First-principles data

When the gas-phase reaction TaI2 → TaI + I is calculated with PBE0-D3(BJ) (remark: a ground state's spin is unsure), the initial-state Ta-I bond length for the ligand that is lost is 2.628 Å, the summed Wiberg-Mayer bond order to the departing ligand is 1.07, the compliance-based force constant of the bond that breaks is 180 N/m, the atoms-in-molecules (AIM) charge on the leaving ligand in the reactant is -0.53 e and the non-ZPE-corrected dissociation energy to fragments in their unrelaxed geometries is 433 kJ/mol.